According to DFT (r2SCAN), an O atom (bonded to 2 Ga and 1 Zn; 3.80 Å from the defect) at interstitial H (charge +1; as a hydroxyl; nearest metals Ga at 2.4 Å, In at 2.7 Å, Ga at 2.8 Å, Zn at 2.9 Å and Ga at 2.9 Å) in low-density a-InGaZnO4 (ρ = 5.53 g/cm³) (remark: such values missed their lab check; a learned potential made the glass) has a ¹⁷O quadrupolar coupling constant C_Q of 4.88 MHz and an electric field gradient asymmetry parameter of 0.55.